{"compound": "SrTiO3-based perovskite alloy with 1 Bi on the Sr sublattice and 1 Sc on the Ti sublattice per 8 formula units", "system": "single SQS, relaxed to zero stress", "method": "r²SCAN+rVV10", "remark": "not checked against measurements", "energy relative to 0.875 perovskite SrTiO3 + 0.125 perovskite BiScO3 [meV per formula unit]": 57.3}